Simulation summary

When the reaction O-SiH2(NEt2)* + H2O + H2O → O-SiH2(OH)* + HNEt2 + H2O (co-reactant's ligand exchange; following O-H* + SiH2(NEt2)2 → O-SiH2(NEt2)* + HNEt2; the grafted Si is bonded to one O of the surface) on alpha-cristobalite SiO2 (101) surface, single silanol coverage 4.9 /nm² (1.63 nm² cell) is calculated with r2SCAN+rVV10, the zero-point correction to the activation barrier (from the adsorbed state) is -0.08 eV, the zero-point correction to the transition-state energy (relative to the separated reactants) is 0.13 eV, the zero-point correction to the co-adsorption energy of both molecules before reaction is 0.21 eV and the zero-point correction to the reaction energy (from the separated reactants to the separated products) is 0.10 eV.

When the etch step (*Si)2(*SiH)Ge(OH) + H2O(g) → (*Si)2Ge(OH)2 + *SiH2 (H2O breaking the Ge-Si dimer bond) on Si0.5Ge0.5(100)-(2×1), with one H on each dimer atom (at the Ge that starts bonded to O at 1.81, Si at 2.40, Si at 2.42 and Si at 2.46 Å, whose 2.46 Å bond breaks, 1.22 nm² cell) is calculated with r2SCAN+rVV10 (remark: one random arrangement of the alloy), the zero-point correction to the activation barrier (from the adsorbed state) is -0.03 eV, the zero-point correction to the transition-state energy (relative to the separated reactants) is 0.05 eV, the zero-point correction to the adsorption energy before reaction is 0.08 eV and the zero-point correction to the reaction energy (from the separated reactants to the product) is 0.00 eV.

When the etch step (*Si)2(*SiH)SiH + NH3(g) → (*Si)2SiH(NH2) + *SiH2 (NH3 breaking the Si-Si dimer bond) on dimer-reconstructed Si(100)-(2×1) surface with each dimer atom capped by one H (1.18 nm² cell) is calculated with r2SCAN+rVV10, the zero-point correction to the activation barrier (from the adsorbed state) is 0.03 eV, the zero-point correction to the transition-state energy (relative to the separated reactants) is 0.09 eV, the zero-point correction to the adsorption energy before reaction is 0.06 eV and the zero-point correction to the reaction energy (from the separated reactants to the product) is -0.03 eV.